First-principles data

Q: What does r2SCAN with HSE06 band edges give for the point defect In_Ba in barium indate (space group Ima2)?
A: The charge-state transition level (0/+1) referenced to the VBM is 2.17 eV and the donor ionization energy (0/+1) is 0.02 eV.

Q: What does r2SCAN with HSE06 band edges give for the point defect V_Zr in ZrMg₄N₄ (space group P1̄) (remark: further charges may be stable)?
A: The charge-state transition level (-4/-3) referenced to the VBM is 2.40 eV and the charge-state transition level (-4/-3) under the CBM is 0.01 eV.

Q: What does DD-RSH-CAM give for the point defect Th_Sr in ThSrBr₆ (space group Pmma) (remark: further charges may be stable)?
A: The charge-state transition level (+1/+2) referenced to the VBM is 4.13 eV and the charge-state transition level (+1/+2) under the CBM is 0.70 eV.

Q: What does r2SCAN+rVV10 with HSE06 band edges give for F on S's site in Rb3Ac2BiS6 (space group C2/m) (site 8j at 0.23 0.34 0.71)?
A: The charge-state transition level (0/+1) referenced to the VBM is 2.46 eV, the donor ionization energy (0/+1) is 1.30 eV, the acceptor ionization energy (-1/0) is 2.50 eV and the charge-state transition level (-1/0) under the CBM is 1.26 eV.